Computed values

[r²SCAN] Li2OsTaO6 (R3): theoretical density = 7.80 g/cm^3, signed distance to the hull of all other phases (positive above) = 29 meV/atom, cohesive energy (E_coh) = 5.83 eV per atom
[r²SCAN+U] FePdF6 (P4/mmm): theoretical density = 3.79 g/cm^3, signed distance to the hull of all other phases (positive above) = 72 meV/atom, total density of states (TDOS) at EF = 0.15 per eV per atom
[r²SCAN+rVV10] FeTeI (Pmmn): theoretical density = 5.78 g/cm^3, cohesive energy (E_coh) = 3.07 eV per atom, total density of states (TDOS) at EF = 0.409 per eV per atom
[PBE] Ta2NbSiB (Cmmm): theoretical density = 11.43 g/cm^3, signed distance to the hull of all other phases (positive above) = 89 meV/atom, cohesive energy (E_coh) = 7.43 eV per atom, total density of states (TDOS) at EF = 0.33 per eV per atom
[r²SCAN] LiNiCuGa (F-43m): theoretical density = 7.05 g/cm^3, signed distance to the hull of all other phases (positive above) = 24 meV/atom, cohesive energy (E_coh) = 3.47 eV per atom, total density of states (TDOS) at EF = 0.40 per eV per atom
[r²SCAN+D4] LuBiTe3 (P3m1): theoretical density = 7.38 g/cm^3, signed distance to the hull of all other phases (positive above) = 28 meV/atom
[r²SCAN] LaSi2 (Cmmm): theoretical density = 4.98 g/cm^3, signed distance to the hull of all other phases (positive above) = 21 meV/atom, total density of states (TDOS) at EF = 0.56 per eV per atom; vs experiment: LaSi2 (tetragonal, ThSi2 type, I41/amd): density = 5 g/cm³
[r²SCAN] LiCrTe2 (I4_1/amd): theoretical density = 5.51 g/cm^3, signed distance to the hull of all other phases (positive above) = 129 meV/atom, cohesive energy (E_coh) = 3.02 eV per atom, total density of states (TDOS) at EF = 0.36 per eV per atom
[r²SCAN] CaEu2(BO3)2 (R-3m): theoretical density = 5.43 g/cm^3, signed distance to the hull of all other phases (positive above) = 41 meV/atom, cohesive energy (E_coh) = 6.30 eV per atom
[r²SCAN] Mn3Si (Pm-3n), spin-unpolarized: theoretical density = 7.54 g/cm^3, cohesive energy (E_coh) = 3.51 eV per atom, total density of states (TDOS) at EF = 1.60 per eV per atom; vs experiment: Mn3Si (cubic, Fm-3m): density = 6.6 g/cm³ (theoretical density)
[r²SCAN] LuMg2In (P4/mmm): theoretical density = 6.05 g/cm^3, signed distance to the hull of all other phases (positive above) = 27 meV/atom, cohesive energy (E_coh) = 2.82 eV per atom, total density of states (TDOS) at EF = 0.48 per eV per atom
[r²SCAN] BaRh5Ge3 (Cmcm): theoretical density = 8.99 g/cm^3, cohesive energy (E_coh) = 5.11 eV per atom, total density of states (TDOS) at EF = 0.868 per eV per atom
[r²SCAN] ZnSe (Fm-3m): theoretical density = 6.38 g/cm^3, cohesive energy (E_coh) = 2.53 eV per atom, total density of states (TDOS) at EF = 0.23 per eV per atom; vs experiment: ZnSe (F-43m): density = 5.26 g/cm³ (300 K); ZnSe (zincblende, F-43m): cohesive energy = 2.7 eV per atom
[PBE] CaLa2SnO6 (P21/c): theoretical density = 6.02 g/cm^3, signed distance to the hull of all other phases (positive above) = 10 meV/atom, cohesive energy (E_coh) = 6.06 eV per atom
[r²SCAN] pyrite-type PdSe2: theoretical density = 7.24 g/cm^3, signed distance to the hull of all other phases (positive above) = 43 meV/atom, cohesive energy (E_coh) = 3.33 eV per atom, total density of states (TDOS) at EF = 0.60 per eV per atom; vs experiment: PdSe2 (distorted pyrite-type orthorhombic, Pbca): density = 6.77 g/cm³
[r²SCAN+rVV10] NaYCu2O4 (Cmmm): theoretical density = 5.55 g/cm^3, signed distance to the hull of all other phases (positive above) = 25 meV/atom, cohesive energy (E_coh) = 5.07 eV per atom
[r²SCAN] Y2MgGe2 (Immm): theoretical density = 5.14 g/cm^3, cohesive energy (E_coh) = 4.31 eV per atom, total density of states (TDOS) at EF = 0.572 per eV per atom
[r²SCAN] LiCaAuGe (F-43m): theoretical density = 7.09 g/cm^3, signed distance to the hull of all other phases (positive above) = 113 meV/atom, cohesive energy (E_coh) = 3.29 eV per atom, total density of states (TDOS) at EF = 0.038 per eV per atom
[PBE] SnS2O7 (P2_1): theoretical density = 2.51 g/cm^3, signed distance to the hull of all other phases (positive above) = 24 meV/atom, cohesive energy (E_coh) = 4.38 eV per atom
[r²SCAN] Hf3Os3Be2Si (P-62m): theoretical density = 14.49 g/cm^3, signed distance to the hull of all other phases (positive above) = 70 meV/atom, cohesive energy (E_coh) = 6.87 eV per atom, total density of states (TDOS) at EF = 0.38 per eV per atom
[r²SCAN+U+rVV10] CaCrCl4 (I4/mcm): theoretical density = 2.77 g/cm^3, signed distance to the hull of all other phases (positive above) = 32 meV/atom
[r²SCAN+U] Sr4Sn3VO12 (P1): theoretical density = 6.11 g/cm^3, signed distance to the hull of all other phases (positive above) = 25 meV/atom
[r²SCAN] Cs2ZrF6 (Fm-3m): theoretical density = 3.97 g/cm^3, signed distance to the hull of all other phases (positive above) = 35 meV/atom, cohesive energy (E_coh) = 5.03 eV per atom
[r²SCAN] Na3LuSb2 (Ibam): theoretical density = 4.16 g/cm^3, signed distance to the hull of all other phases (positive above) = 78 meV/atom, cohesive energy (E_coh) = 2.82 eV per atom